Calculated properties

We ran PBE-D4 on zeolitic SiO2 (IZA code STF) under 1.5 bar at 309 K (SF6/N2 mixture, 10% SF6) and found that its selectivity factor is 964.